Computed values

Ca4PdIn (001) surface (C2/c), 11.2 Å thick / r²SCAN+rVV10 / DOS within ~0.2 eV of EF 0.556 states/eV per atom